crystal	system	theory	remark	¹⁷O quadrupole coupling C_Q (eQV_zz/h) [MHz]	asymmetry η_Q of the quadrupole coupling tensor
amorphous InGaZnO4 of low density (5.24 g/cm³)	O atom (of a hydroxyl; neighbours In at 2.07 Å (which has 6 O), In at 2.11 Å (6 O); H at 0.977 Å; 0.98 Å from the defect) at an O vacancy holding two H (charge +2; as one H on metal and a hydroxyl; the missing O was bonded to 2 Ga and 2 Zn; nearest metals Ga at 1.8 Å, Ga at 1.9 Å, Zn at 2.6 Å, Zn at 3.4 Å and Zn at 3.6 Å)	HSE06 on r2SCAN geometries	such values missed their lab check; a learned potential made the glass; includes a lasting rearrangement of the glass; the sign means little, as η is near 1	6.70	0.92
amorphous In-Ga-Zn-O (In:Ga:Zn = 2:1:2)	O atom (bonded to 4 Zn; 3.86 Å from the defect) at interstitial H (charge -1; as a hydroxyl; nearest metals Zn at 2.4 Å, In at 2.5 Å, Zn at 2.7 Å, Zn at 2.7 Å and In at 2.9 Å)	r2SCAN	such values missed their lab check; a learned potential made the glass; metals trap two of the electrons, and in HSE06 such forms are almost never as stable as charge +1; includes a lasting rearrangement of the glass	2.96	0.80